Compound, System, Functional, Remark, Transition level above valence band of bixbyite In2O3 (+2/+1) [eV], Transition level below conduction band of bixbyite In2O3 (+2/+1) [eV], Transition level above valence band of amorphous Al2O3 (+2/+1) [eV], Transition level below conduction band of amorphous Al2O3 (+2/+1) [eV], Transition level above valence band of bixbyite In2O3 (+2/0) [eV], Transition level below conduction band of bixbyite In2O3 (+2/0) [eV]
an O vacancy near the interface of amorphous Al2O3 on bixbyite In2O3(001), "3.1 Å into the amorphous Al2O3 from interface 2, at a site bonded to 3 Al", hybrid DFT (HSE06), one site in one model; one charge is only metastable; not converged with the cell's size; a lower structure may be missing; this method missed its lab check, 4.73, -2.13, 4.39, 1.05, 4.03, -1.43